RbVOF4 (space group P21/c, No. 14); DFT (r2SCAN); electron effective mass m_n* (density of states): 47 m_0; effective DOS N_c (T = 300 K): 8.2e+21 per cm³; splitting between the lowest and second-lowest conduction bands: 0.00 eV; effective mass of a hole (m*_h): 8.1 m_0; density of states effective mass of holes: 11 m_0; VB effective density of states at room temperature: 8.6e+20 per cm³
BaAg2P4 (space group Fddd, No. 70); DFT (r2SCAN); average Ba Bader charge: 1.42 e; average Ag Bader charge: 0.11 e; average P Bader charge: -0.41 e